First-principles data

CoPt2Al4 (No. 166), biaxial ε∥ = +2.4%, (0001) plane
functional: DFT-r2SCAN
volume: 15 Å³ per atom